We ran vdW-DF-C09 on a neutral molybdenum monovacancy in ordered W₀.₅Mo₀.₅OS (P-6m2) (24-atom supercell) (remark: doubtful: the average over energy may be far from the value at the Fermi level itself, and can even change the other way) and found that its density of states within about 0.4 eV of the Fermi level is 0.114 states/eV per atom.
We ran rev-vdW-DF2 on a neutral tin antisite on the titanium site in TiSnSe₂Te₂ (Pm) (24-atom supercell) and found that its density of states within about 0.4 eV of the Fermi level is 0.505 states/eV per atom.
We ran DFT-PBEsol on a sheet of TaS2 (remark: doubtful) and found that its density of states within about 0.4 eV of the Fermi level is 0.603 states/eV per atom.
We ran revTPSS on NiCo₂S₄ (I4₁/amd) and found that its density of states within about 0.4 eV of the Fermi level is 0.501 states/eV per atom.
When Ru₂CoNi₃Al₆ (Cmmm) is calculated with AM05, the density of states within about 0.4 eV of the Fermi level is 0.427 states/eV per atom.
We ran optB88-vdW on neutral interstitial niobium in Nb₅Se₄ (I4/m) (27-atom supercell) and found that its density of states within about 0.4 eV of the Fermi level is 0.571 states/eV per atom.
When a neutral copper monovacancy (site 2 of 2) in CaLaCu₄Ge₄ (C2/m) (30-atom supercell) is calculated with DFT-PBE, the density of states within about 0.4 eV of the Fermi level is 0.359 states/eV per atom.
When YTaMo₂W₂ (Imm2) is calculated with DFT-PBEsol, the density of states within about 0.4 eV of the Fermi level is 0.539 states/eV per atom and the energy of mixing from YTaW4 and YTaMo4 in the F-43m structure is 2.861 meV/atom.
We ran DFT-PBE on ordered Ba₀.₂Ca₀.₈ (I4/m) (remark: doubtful: the average over energy may be far from the value at the Fermi level itself, and can even change the other way) and found that its density of states within about 0.4 eV of the Fermi level is 1.343 states/eV per atom.
When a neutral tellurium monovacancy (site 2 of 2) in In₄Te₃ (R-3m) (28-atom supercell) is calculated with DFT (r2SCAN), the density of states within about 0.4 eV of the Fermi level is 0.380 states/eV per atom.
When iron substituting for palladium in PdNiGe (P4/nmm) (with 12.5% iron) is calculated with PW91, the density of states within about 0.4 eV of the Fermi level is 0.323 states/eV per atom, the spin polarisation near the Fermi level is -32.02 %, the net spin moment of the cell is 1.264 μB and the largest spin moment on one atom is 1.827 μB.
We ran DFT (LDA) on Pt₃PdGeSi₃ (Pm) (with +1.5% equibiaxial strain parallel to (100) in the ordered crystal's frame) and found that its density of states within about 0.4 eV of the Fermi level is 0.275 states/eV per atom.